Calculated properties

[r2SCAN+D4] arsenic(III) telluride (As2Te3) in R3c, orbitals: As Te: share of As p at the bottom of a free layer's empty states = 34 %, share of Te s at the bottom of a free layer's empty states = 2 %, share of Te p at the bottom of a free layer's empty states = 51 %